First-principles data

MEAM (force field) predicts that L12 PtNi3 has a lowest zone-centre optic mode frequency (negative when imaginary) of 161.1 cm^-1. PET-MAD-S 1.6 (machine-learned potential) predicts that lanthanum hexaboride (Pm-3m) has a lowest zone-centre optic mode frequency (negative when imaginary) of 128.6 cm^-1. PBEsol+U gives SnSiO4 (F-43m) a lowest zone-centre optic mode frequency (negative when imaginary) of -120.5 cm^-1. r2SCAN meta-GGA predicts that K2TaBiO6 (Fm-3m) (on the lattice of K2TaNbO6) (remark: doubtful: two programs disagree under PBEsol) has a lowest zone-centre optic mode frequency (negative when imaginary) of 49.98 cm^-1. DFT (PBEsol) predicts that GeSi5N8 (I-4) (+3% biaxial strain parallel to (100)) has a lowest zone-centre optic mode frequency (negative when imaginary) of 216.4 cm^-1, a ⟨ε∞⟩ of 5.021 and a mean long-wavelength refractive index of 2.241. CHGNet 0.3.0+D3(BJ) (machine-learned potential) predicts that a free-standing 2D crystal of HfSeO (in-plane εxx = εyy = +1%) has a lowest zone-centre optic mode frequency (negative when imaginary) of 111.2 cm^-1. DFT (PBE) gives fluorite-type cobalt disilicide (Fm-3m) a lowest zone-centre optic mode frequency (negative when imaginary) of 325.7 cm^-1. MACE-MPA-0 (machine-learned potential) gives YLaAl2O6 (P-3m1) a lowest zone-centre optic mode frequency (negative when imaginary) of 98.59 cm^-1.